DFT results

With r2SCAN+SOC, we obtain for TaIr2Cu [P4/mmm] a DOS within ~0.4 eV of EF of 0.267 states/eV per atom.
Calculations on the Ni₃Pt₃Fe (112̄0) surface [R3m] (d_slab = 5.3 Å) with r2SCAN yield a net spin moment of 1.0 μ_B/atom.
With r2SCAN, we obtain for Ga incorporated on the Al sublattice (GaAl) (site 2 of 3) in Al₃In₂P₅ [Cm] (on 1 of 9 sublattice sites) a length of lattice vector a of 13.21 Å, a b-axis lattice constant of 3.982 Å, a lattice parameter c of 9.773 Å, an average nearest-neighbor distance at the 4-coordinate dopant site of 2.385 Å and a relative change in volume per atom of -0.037 %.
With BLYP, we obtain for a neutral Au vacancy defect (VAu) in Zn₃CuAu₂Sc₃ [P31m] (vs. pure elements, 27 atoms/cell) (remark: doubtful: it includes the strain energy of another functional's geometry) an E_f of 1.8 eV.
With HISS, we obtain for the Ga₂Au₂Y (100) surface [P4/nmm] (d_slab = 10.6 Å) a WF of 4.5 eV.
With MACE-MPA-0 (machine-learned potential), we obtain for Au₂Rh₃IrLa₄ [Cm] a transverse sound velocity vt of the polycrystalline aggregate of 1.511 km s⁻¹ and a θD^el of 176.9 K.
With r2SCAN+rVV10, we obtain for W substituting for Bi in GeBi2Te4 [R-3m] (1 in 8) a length of lattice vector a of 4.316 Å, a lattice parameter c of 41.64 Å, an average nearest-neighbor distance at the 6-coordinate dopant site of 2.836 Å and a relative change in volume per atom of -1.626 %.
Calculations on the (001) surface of YNiGe2 [Cmcm] (4.1 Å film) with HSE03 yield a WF of 4.4 eV.
With LDA, we obtain for Ge incorporated on the Cu sublattice (GeCu) in L12 CuAu₃ (on 1 of 8 sublattice sites) a DOS within ~0.4 eV of EF of 0.330 states/eV per atom.
With BEEF-vdW, we obtain for B₄AlSb₃As₂ [Imm2] a formation energy from the elements of 0.3 eV/atom.
Calculations on the (11-20) surface of FrRuF6 [R-3m] (8.1 Å film) with HISS yield a CBM depth below vacuum of 5.7 eV.
Calculations on Al₄RhGe [I4₁/amd] with SCAN+rVV10 (remark: doubtful: it includes the strain energy of another functional's geometry) yield a formation energy from the elements of -0.5 eV/atom.
With r2SCAN, we obtain for Ni substituting for Mg in MgO [Fm-3m] (1 in 27) a length of lattice vector a of 4.203 Å, an average nearest-neighbor distance at the 6-coordinate dopant site of 2.111 Å and a relative change in volume per atom of -0.135 %.
Calculations on Zr incorporated on the Hf sublattice (ZrHf) in Ni₉Hf₂Mg [P4/mmm] (on 1 of 8 sublattice sites) with MACE-MPA-0 (machine-learned potential) yield a substitution energy of 0.4 eV.
Calculations on Mg3In2Sn3 [P-1] with vdW-DF3-opt2 yield a DOS within ~0.4 eV of EF of 0.418 states/eV per atom.
Calculations on the Cr₄Mo (100) surface [I4/m] (d_slab = 9.7 Å) with BEEF-vdW (remark: doubtful: it includes the strain energy of another functional's geometry) yield a surface energy of 3.3 J/m2.
With r2SCAN, we obtain for a neutral Cl vacancy defect (VCl) (site 1 of 2) in TlLiNa₂Cl₆ [R3] (40-atom simulation cell) a net spin magnetic moment per cell of 1 Bohr magnetons and a largest single-site spin moment (m_max) of 0.278 Bohr magnetons.
Calculations on a neutral Sc vacancy defect (VSc) (site 4 of 4) in GaSc₇N₈ [C2/m] (32-atom simulation cell) with HSE06 (remark: doubtful: the moment doesn't fit the electron count, so bands are partly filled on this k-mesh) yield a computed largest gap near EF of 1.184 eV, a computed gap between the highest occupied and lowest unoccupied levels of 0.000 eV, a net spin magnetic moment per cell of 2 Bohr magnetons and a largest single-site spin moment (m_max) of 0.368 Bohr magnetons.
With r2SCAN, we obtain for C incorporated on the N sublattice (CN) (site 2 of 6) in Al₂Ti₇HfN₆ [P3m1] (4.17% C-doped) a length of lattice vector a of 3.008 Å, a lattice parameter c of 23.62 Å, an average nearest-neighbor distance at the 6-coordinate dopant site of 2.098 Å and a relative change in volume per atom of 0.155 %.
Calculations on Cu₂SrBa₃O₆ [C2] with PBEsol+DMFT yield a largest paramagnetic-state d-shell local moment at long times of 0.014 Bohr magnetons and a max. d-shell μ_inst of 0.866 Bohr magnetons.
With HSE06, we obtain for BaSeAs₂O₈ [C2/m] a formation energy from the elements of -1.4 eV/atom.
With PBEsol, we obtain for Co2AgSb4 [C2/m] a DOS within ~0.4 eV of EF of 0.511 states/eV per atom.
With HSE06, we obtain for a neutral Sc vacancy defect (VSc) (site 4 of 6) in AlInSc₆N₈ [Cm] (vs. pure elements, 32 atoms/cell) (remark: doubtful: it includes the strain energy of another functional's geometry) an E_f of 11.1 eV.
With r2SCAN, we obtain for a neutral Ru-on-Ge antisite defect (RuGe) in Ru₇Zr₄Ge₆ [Im3̄m] (vs. pure elements, 34 atoms/cell) an E_f of 1.7 eV.